{"formula": "PtCd2", "sg": "Cmcm, orthorhombic", "case": "with the lattice vectors of PtAg2", "xc": "TM", "N(E) within ~0.2 eV of EF [states/eV per atom]": 0.307}
{"formula": "Y3ScO", "sg": "Pm-3m, cubic", "xc": "SG4", "remark": "without LO-TO splitting", "maximum zone-center phonon frequency (no LO-TO splitting) [1/cm]": 321}
{"formula": "Ge6STe5", "sg": "P-3m1, trigonal", "xc": "MACE-MPA-0 (machine-learned potential)", "Hill-averaged shear modulus GH [GPa]": 31.42, "VRH Young's modulus [GPa]": 78.24, "elastic stiffness c11 [GPa]": 90.98, "elastic stiffness c12 [GPa]": 25.76, "elastic stiffness c13 [GPa]": 38.74, "elastic stiffness c33 [GPa]": 72.07}
{"formula": "TiPt2S3Se3", "sg": "P3m1, trigonal", "xc": "rVV10", "bulk elastic modulus [GPa]": 44}
{"formula": "Sr3PBr3", "sg": "Pm-3m, cubic", "xc": "SG4", "bulk elastic modulus [GPa]": 34}
{"formula": "MgSiAs2", "sg": "Pna21, orthorhombic", "xc": "DFT (PBEsol)", "cell volume per atom [A^3/atom]": 23}
{"formula": "CsLiSnCl6", "sg": "P312, trigonal", "xc": "PBEsol+D3(BJ)", "calculated Eg [eV]": 3.1}
{"formula": "Ti2CuGe", "sg": "P4/mmm, tetragonal", "case": "under biaxial strain of +1% in the (001) plane, other dimensions fixed", "xc": "optB88-vdW", "N(E) within ~0.2 eV of EF [states/eV per atom]": 1.024, "⟨vF⟩ [10⁵ m/s]": 2.467, "total energy per atom referenced to zero strain [meV atom⁻¹]": 2.188, "half-trace of the in-plane stress tensor (compression negative) [GPa]": 2.516}